DFT results

We ran PBE0-D4//rev-vdW-DF2 on the sublimation Hf2(C6H15NSi)2(NMe2)4(s) → Hf2(C6H15NSi)2(NMe2)4(g) (C6H15NSi has SMILES CC(C)(C)[Si](C)(C)[N-2]) (molecular solid crystallizing in P21/c, primitive cell containing 2 formula units) (remark: the same calculation in rev-vdW-DF2 missed its lab check on differences between like compounds) and found that its enthalpy of sublimation at 298 K is 121.6 kJ mol⁻¹.

When solid Pd(C8H11O2)2 (C8H11O2 has SMILES CC(=O)C1=C([O-])CCCC1) (molecular crystal, space group Pbca, 4 formula units per primitive cell) is calculated with r2SCAN+rVV10//rev-vdW-DF2 (remark: the same calculation in rev-vdW-DF2 missed its lab check on differences between like compounds), the enthalpy of sublimation at 298 K is 171.2 kJ mol⁻¹.

We ran rev-vdW-DF2 on solid C9H27B3N6 (SMILES CN(C)B1N(C)B(N(C)C)N(C)B(N(C)C)N1C) (molecular solid crystallizing in P-1, primitive cell containing 2 formula units) (remark: this method missed its lab check on differences between like compounds; this functional's sublimation energies depend on the pseudopotentials) and found that its enthalpy of sublimation at 298 K is 115.0 kJ mol⁻¹.